Computed values

Calculations on tetragonal Cu2CaSnSe4 (I-42m) with mBJ yield a theoretical bandgap of 0.93 eV.
Calculations on AgZn (Pm-3m) (on the lattice of CuZn) with DFT (PBEsol) yield a theoretical bandgap of 0.00 eV. As measured, unstrained AgZn (phase not stated) has a band gap of 0 eV (metallic, no gap).